Calculated properties

TPSS run on rhombohedral BN, nanosheet, 5-layer-thick film (remark: doubtful) finished: electron affinity = 1.25 eV; vs lab value: BN (cubic, F-43m): electron affinity = -0.3 eV
rev-vdW-DF2 run on WO₂Cl₂ [Pmc2₁, #26] finished: formation energy = -1.74 eV per atom; vs lab value: WO2Cl2 (phase not stated): formation enthalpy = -780 kJ/mol (298 K)
HSE06@PBE run on GeSiO4 [I41md], (110) surface, 8.7 Å film finished: calculated band gap = 4.61 eV
DFT (PBEsol) run on CoIrGeSi [P2₁, #4], (001)-oriented surface, 14.3 Å thick film finished: calculated band gap = 0.00 eV
DFT (PBE) run on indium gallium aluminum oxide (In₂GaAlO₆) [P6̄m2, #187], Alᵢ⁰ center, 30-atom simulation cell finished: calculated widest gap near the Fermi level = 1.336 eV, calculated gap between filled and empty levels = 0.000 eV
MACE-MPA-0 (machine-learned potential) run on Al₄Ga₄P₅As₃ [Cm, #8], C_{P} center (site 2 of 5), 1 out of 10 finished: substitution energy = 2.34 eV
hybrid DFT (HSE06) run on GaGeTe [R-3m], sheet, 2 layers finished: calculated smallest direct gap = 1.210 eV
hybrid DFT (HSE06) run on ordered Ge₀.₅Si₂.₅N₄ [I4̄, #82] finished: calculated widest gap near the Fermi level = 5.239 eV, calculated gap between filled and empty levels = 5.239 eV
DFT (PBE) run on FeCl2 [R-3m], sheet, 2 layers finished: magnetic moment = 1.33 μB per atom
DFT (r2SCAN) run on Zr₆CN₃ [R3, #146], Vac_{N}⁰ center (site 2 of 3), 30-atom cell, chemical potentials of the pure elements finished: formation energy = 3.92 eV
PBE+D3(BJ) run on WMoSe3Te [P3m1], Sb substituting for Te, 1 in 4 finished: lattice constant a = 3.320 Å, lattice constant c = 13.02 Å, mean distance from the doped site to its 3 nearest neighbours = 2.780 Å, change in volume per atom = -0.563 %
HSE06@PBE run on hexagonal BaCl₂, (101̄0)-oriented surface, 6.9 Å thick film finished: calculated band gap = 6.67 eV